According to HSE06 ΔSCF, an Al atom (bonded to 3 N at 1.86 Å; 2.1 Å from the defect's centre; 0.9 Å into the Al0.25Ga0.75N from the interface at the N face (000-1) of GaN) at an N vacancy (charge +1; 1.6 Å into the Al0.25Ga0.75N from the interface at the N face (000-1) of GaN) in a stack of pseudomorphic Al₀.₂₅Ga₀.₇₅N layer on a GaN(0001) substrate (remark: atoms' shifts narrowly missed their lab check; one small model of the interface; the alloy is an ordered stand-in; the frozen core made Al's shifts 12% off in test molecules) has a core-level Al 2p binding-energy shift (relative to the same atom without the defect) of 0.83 eV.

At the PBE0-D3(BJ)//ωB97X-D3(BJ) level, the reactant complex of the gas-phase ligand exchange NbH2Cl3 + SiH4 → NbH3Cl2 + SiH3Cl (singlet) (remark: not checked against measurements) shows an enthalpy at 298 K relative to the separated reactants of -13.6 kJ/mol.

At the rev-vdW-DF2 on r2SCAN+rVV10 geometries level, the reaction S-S + CH3OH → S-OCH3 + H-S of one molecule with one S-S bond in amorphous GeS2 (at one 2.06 Å bond picked for a low product, with the attacked S bonded to 1 S and 1 Ge, and the leaving S to 1 S and 1 Ge at an angle of 95° to the bond) (remark: the same calculation in r2SCAN+rVV10 missed its lab check on reaction energies; a learned potential made the glass) shows a reaction energy (from the free gas and the empty glass, negative if favourable) of 0.50 eV.

According to ωB97M-V/SMD//B3LYP-D4 with 12 explicit outer waters, [Fe(C₇H₄O₃)(H₂O)₄]⁺ in aqueous solution (octahedral, sextet, ligand bound by 1 carboxyl O and 1 phenolic O; ligand, in any protonation state: salicylate) has a total intrinsic atomic orbital charge on the outer waters of 0.44 e.

At the DFT (PBEsol) level, wurtzite GaN with Lu on 33.3% of the cation sites ((0001) film at +2% biaxial strain, one quasi-random Ga32Lu16N48 cell) (remark: not checked against measurements) shows an electromechanical coupling kt² of 17.7 %.

According to r2SCAN meta-GGA, C at the O position in hexagonal La₂O₃ (P3̄m1, trigonal) (spin magnetic moments of 1 and 2 μB in charge states +1 and 0, respectively, metastable in charge state +1) (remark: one charge is never the lowest (negative U); a lower electronic state was found; the host also self-traps holes; such barriers missed their lab check, and real ones can be far lower) has a classical capture barrier from the configuration-coordinate curves (hole capture at charge 0) of 0.12 eV and a Marcus capture barrier (hole capture at charge 0) of 0.10 eV.

According to r2SCAN+rVV10, an osmium adatom on palladium (100) (remark: this method missed its lab check on metal adatoms; the adatom is metastable, as it's lower once it enters or rearranges the surface; the slab's magnetism may be an artefact) has an adsorption energy from the free atom (negative if bound) of -5.776 eV.

At the HSE06 on r2SCAN geometries level, an O atom (bonded to 1 In and 2 Ga; 2.71 Å from the defect) at an O vacancy holding one H (charge -1; as H on metal; the missing O was bonded to 3 Ga; nearest metals Ga at 1.6 Å, Ga at 1.7 Å, Ga at 2.1 Å, Ga at 3.4 Å and Ga at 3.5 Å) in amorphous phase of In-Ga-Zn-O with 1:4:1 cation stoichiometry (remark: such values missed their lab check; a learned potential made the glass; metals trap two of the electrons, and in HSE06 such forms are almost never as stable as charge +1) shows a quadrupole coupling C_Q of ¹⁷O of 3.80 MHz.